Calculated properties

formula  symmetry  system  theory  remark  result
rutile SnO<sub>2</sub>  -  Ga substitutional on Sn, charge 0, spin 1/2, about C2v symmetry, nucleus: Sn with 6 O at 2.05 to 2.09 Å, 4.84 Å from the atom with the most spin, mean of 4 alike  hybrid DFT (HSE06)  the isotropic part lacks core polarization  a<sub>iso</sub>(¹¹⁹Sn) 12.5 MHz; anisotropic ¹¹⁹Sn hyperfine coupling constant b (A∥ = a + 2b) -0.67 MHz
CaAg<sub>2</sub>  No. 74  r2SCAN-relaxed structure, a < b < c  HSE06 + Boltzmann transport with a constant mean free path  the same calculation in r2SCAN missed its lab check  295 K ordinary Hall coeff. (low field, B along a, − for electrons, + for holes) -6.92 ×10⁻¹⁰ m³/C; weak-field ordinary Hall coefficient at 295 K with the magnetic field along the b axis -2.11 ×10⁻¹⁰ m³/C; ordinary Hall coefficient R<sub>0</sub> in the low-field limit (T = 295 K, H ∥ c, negative for electrons) -2.97 ×10⁻¹⁰ m³/C; direction-averaged initial slope dρ_H/dB of the ordinary Hall resistivity at 295 K (negative if electron-like) -4.00 ×10⁻¹⁰ m³/C